Q: What does EV93 give for ordered Fe6GaSi0.5Ge0.5 (I4/mmm)?
A: The total magnetic moment per atom is 1.5 Bohr magnetons per atom.

Q: What does rVV10 give for AsTe (C2/m)?
A: The average volume per atom is 28 A^3/atom.

Task: estimate the DFT-r2SCAN result for N substituting for O (2-fold site) in In2TiO5 (Cmcm) (1 in 30).
Answer: net spin magnetisation per cell 1 Bohr magnetons and maximum site-projected spin moment 0.655 Bohr magnetons

Task: estimate the r2SCAN+SOC result for the AsCuZn(11-20) surface (P6_3mc) (film thickness 6.2 Å) (remark: doubtful: it includes the strain energy of another functional's geometry).
Answer: surface energy σ 0.7 J/m2

Task: estimate the DFT-PBEsol result for ordered Fe2GaSn0.5Ge0.5 (I4/mmm).
Answer: density 9.321 g/cc, nearest-neighbor distance averaged over all atoms 2.481 angstrom, lattice parameter a 4.106 angstrom, c 23.43 angstrom, mean interatomic distance between gallium and its 8 nearest neighbouring atoms 2.528 angstrom and mean interatomic distance between tin and its 8 nearest neighbouring atoms 2.572 angstrom

Task: estimate the DFT-r2SCAN result for a gold substitutional on palladium (Au_Pd) (site 1 of 3) in P3Pd4Sr2Zn (C222) (1 of 12 replaced).
Answer: density of states within about 0.4 eV of the Fermi energy 0.434 states/eV per atom

Task: estimate the DFT-r2SCAN result for the Ag3BiTe4(010) surface (Pmn2_1) (film thickness 15.5 Å).
Answer: nearest-neighbor distance averaged over all atoms 2.766 angstrom, height difference between the highest and lowest nuclei in the film 14.25 angstrom and closest atom–atom distance 2.665 angstrom

Q: What does WC give for the (110) surface of Zr8N3O2 (C2/m) (11.0 Å film)?
A: The vacuum work function is 2.4 eV.

Task: estimate the optPBE-vdW result for Sc7NiI12 (R-3).
Answer: calculated largest gap near E_F 0.365 eV and calculated occupied-unoccupied gap 0.137 eV

Q: What does DFT-HSE06 give for a (100) film of Ru3CoAl4 (about 8 Å thick ({110} on the underlying cubic axes), with Cu for the outermost Al) (remark: doubtful)?
A: The total magnetic moment per atom is 0.4 Bohr magnetons per atom.

Q: What does DFT-r2SCAN give for a titanium substitutional on iridium (Ti_Ir) in IrO2 (Pa-3) (1 of 16 replaced)?
A: The density of states within about 0.4 eV of the Fermi energy is 0.561 states/eV per atom.

Task: estimate the DFT-PBEsol result for the AlPb2Zr5(101) surface (I4/mcm) (film thickness 9.9 Å).
Answer: surface energy σ 1.7 J/m2

Task: estimate the DFT-HSE06 result for a (110) film of RhCu4Al5 (about 9 Å thick ({310} on the underlying cubic axes), with Ag for the outermost Cu).
Answer: vacuum work function 4.1 eV

Task: estimate the HSE06+D3 result for S2Sb (C2/m).
Answer: mean nearest-neighbour distance of S 2.248 angstrom

Task: estimate the DFT-PBEsol result for a neutral lanthanum antisite on the rhodium site (La_Rh) in FLaPRh (P4/nmm) (32-atom simulation cell).
Answer: density of states within about 0.4 eV of the Fermi energy 0.454 states/eV per atom

Q: What does DFT (LDA) give for Au3InSn (Pmmn) (remark: doubtful: it includes the strain energy of another functional's geometry)?
A: The E_f is -0.2 eV/atom.